Calculated properties

## HfO2:Lu (Pca2₁, 6.25% cation-site substitution, 1.56% of O sites vacant for charge balance), Hf30Lu2O63 SQS (one configuration), (111) film, in-plane strain 0% biaxial, single domain, long axis labelled 1, polarization axis labelled 3 with its sense taken from the fluorite parent
DFT (LDA) results
remark: not checked against measurements
piezoelectric constant e33: -1.28 C/m²
piezoelectric constant e31: -1.02 C/m²
piezoelectric constant e32: -1.25 C/m²
piezoelectric constant e15: -0.10 C/m²
piezoelectric constant e24: 0.70 C/m²

## α-cristobalite SiO2(101) with 4.9 single silanols per nm², reaction O-Ta(NMe2)4* + O3 → O-Ta(NMe2)3(NMeCH2-OOOH)* (oxidant's insertion; following O-H* + Ta(NMe2)5 → O-Ta(NMe2)4* + HNMe2; the grafted Ta is bonded to one O of the surface), 1.63 nm² cell
RPBE//r2SCAN+rVV10 results
remark: not checked against measurements
reaction energy (from the separated reactants to the product): -1.32 eV

## polar Pca2₁ phase of ZrO2 with 6.25 cat.% V and N on 3.12% of anion sites, fully relaxed, one Zr30V2O62N2 SQS, lowest unconstrained polarization switching pathway found for 32 f.u.
r2SCAN+rVV10 results
remark: not checked against measurements
switching barrier: 19.7 meV per formula unit

## BN (F-43m), C_B–Si_B, +1 charge state, S = 1/2, symmetry close to Cs
r2SCAN on HSE06 geometries results
remark: this charge is never the stable one
net spin on all the B atoms: 0.17 electrons
net spin on all the C atoms: 0.62 electrons
net spin on all the N atoms: 0.20 electrons
net spin on all the Si atoms: 0.01 electrons